First-principles data

Formula  System  Theory  Remark  Energy change on moving the solute from a substitutional site in bulk Au to the free-surface site where cleavage leaves it [eV]
S at the Σ11 (113)[1-10] symmetric tilt grain boundary in fcc Au  one solute atom per 0.71 nm²  DFT-r2SCAN  not checked against measurements  -1.75